Computed values

Within r²SCAN on HSE06 geometries, Nb_Hf-F_i in monoclinic HfO2 (charge -1, spin 1/2, about C1 symmetry, nucleus: Nb with 7 O at 2.02 to 2.35 Å and 1 F at 2.50 Å, part of the defect and with the most spin) (remark: transition-metal guests' couplings missed their lab check; much of the isotropic part may be the PAW potential's error; the PAW potential put a test molecule's isotropic part far off; the orbital term is left out, and may be large; in a test radical the isotropic part was over 25% off the all-electron value) is found to have an isotropic ⁹³Nb hyperfine coupling a of -308 MHz.
Within r²SCAN on HSE06 geometries, Nb on Sn's site next to Zn on Sn's site in rutile SnO2 [P42/mnm] (charge +1, spin 1, about C1 symmetry, nucleus: Nb with 6 O at 1.83 to 2.10 Å, part of the defect, 4.89 Å from the atom with the most spin) (remark: transition-metal guests' couplings missed their lab check; in a test radical the isotropic part was over 25% off the all-electron value) is found to have an isotropic ⁹³Nb hyperfine coupling a of -0.43 MHz and an axial ⁹³Nb hyperfine coupling b (A∥ = a + 2b) of 0.10 MHz.
Within DD-PBE0 on HSE06 geometries, Nb_Zr-H_i in monoclinic ZrO2 [#14] (charge +1, spin 1/2, about C1 symmetry, nucleus: Nb with 7 O at 2.05 to 2.21 Å and 1 H at 2.34 Å, part of the defect and with the most spin) (remark: transition-metal guests' couplings missed their lab check; much of the isotropic part may be the PAW potential's error; the PAW potential put a test molecule's isotropic part far off; the orbital term is left out, and may be large) is found to have an isotropic ⁹³Nb hyperfine coupling a of -244 MHz.